* Ti6C5(110) slab (space group C2/m), 13.1 Å thick film: DFT-HSE06 average DOS within approximately ±0.2 eV of the Fermi level 0.320 states/eV per atom
* ordered Sr1.5Ca0.5Zn(110) slab (space group P4mm), 5.4 Å thick film: DFT-HSE06 average DOS within approximately ±0.2 eV of the Fermi level 0.955 states/eV per atom
* SrCaNb2O6(100) slab (space group I-42m), 5.6 Å thick film: DFT-HSE06 average DOS within approximately ±0.2 eV of the Fermi level 0.382 states/eV per atom
* Sc7Co2S2(010) slab (space group Imm2), 13.5 Å thick film: DFT-PBEsol average DOS within approximately ±0.2 eV of the Fermi level 0.970 states/eV per atom
* NiAgCu4 (space group P-3m1), (11-20) surface, 7.8 Å film: HISS average DOS within approximately ±0.2 eV of the Fermi level 0.280 states/eV per atom, spin polarization near E_F 0.13 %, largest local magnetic moment (spin contribution) 0.994 Bohr magnetons
* NiSnBi (space group R-3m): BEEF-vdW average DOS within approximately ±0.2 eV of the Fermi level 0.366 states/eV per atom
* YAuSi, (001) surface slab, thickness ≈ 12 Å, indices referred to the ordered cell, Gd substituted for the outermost Y: DFT-PBEsol average DOS within approximately ±0.2 eV of the Fermi level 0.915 states/eV per atom, spin polarization near E_F -29.92 %, largest local magnetic moment (spin contribution) 6.908 Bohr magnetons
* Ti4CO(110) slab (space group I41md), 9.9 Å thick film: DFT-HSE06 average DOS within approximately ±0.2 eV of the Fermi level 0.517 states/eV per atom
* BaSn2Ge2(100) slab (space group I4/mmm), 7.4 Å thick film: HSEsol (remark: doubtful) average DOS within approximately ±0.2 eV of the Fermi level 0.415 states/eV per atom
* ordered Ba0.5Sr0.5Ge(010) slab (space group Pmc21), 12.5 Å thick film: r²SCAN+D3(BJ)-ATM average DOS within approximately ±0.2 eV of the Fermi level 0.655 states/eV per atom
* germanium telluride (space group R-3m): MS1 average DOS within approximately ±0.2 eV of the Fermi level 0.055 states/eV per atom
* Ru2Ni2Cu3 (space group R3m), (11-20) surface, 6.4 Å film: DFT-HSE06 average DOS within approximately ±0.2 eV of the Fermi level 0.340 states/eV per atom, spin polarization near E_F -19.36 %, largest local magnetic moment (spin contribution) 1.217 Bohr magnetons